DFT results

HfTiO4 (hafnium titanium oxide), slab model of the (100) surface, about 12 Å thick (on the ordered crystal's own axes), with Te for the outermost O | HSEsol | calculated smallest direct gap: 1.248 eV